When acetic acid adsorbed on dried amorphous SiO2, with strained, exposed Si and 1.4 free OH per nm² (coverage 0.69 per nm², reacted: split into C2H3O2 (on Si) and H (on O), 1 O-H bond opened) is calculated with HSE06-D3//r2SCAN+rVV10 (remark: the same calculation in r2SCAN+rVV10 missed its lab check; one small patch, and a learned potential made the glass; the surface is metastable, as it has a lower form; other products may be lower), the reaction energy for chemisorption from the gas, with reaction at the surface (negative = exothermic) is -2.33 eV.
We ran ωB97M-V//r2SCAN+rVV10 on SF6 on the bare p(2×2)-reconstructed Si(100) surface with buckled dimers (coverage 0.85 per nm², reacted: split into SF3 (on Si) and 3 × F (on Si), 3 S-F bonds opened) (remark: the same calculation in r2SCAN+rVV10 missed its lab check; other products may be lower) and found that its reaction energy for chemisorption from the gas, with reaction at the surface (negative = exothermic) is -9.40 eV.